Na4CuPu3S8 (R-3m)
functional: r2SCAN meta-GGA
Cu magnetic moment: -0.25 Bohr magnetons
Pu magnetic moment: 4.37 Bohr magnetons